DFT results

## a-InGaZnO<sub>4</sub> (low density, 5.53 g/cc), O atom (bonded to 4 In; 3.71 Å from the defect) at an O vacancy (charge +2; the missing O was bonded to 2 In and 1 Zn; nearest metals In at 2.2 Å, In at 2.4 Å, Zn at 2.6 Å, Zn at 3.7 Å and Zn at 3.7 Å)
HSE06 on r2SCAN geometries results
remark: such values missed their lab check; a learned potential made the glass
quadrupole coupling C_Q of ¹⁷O: 2.72 MHz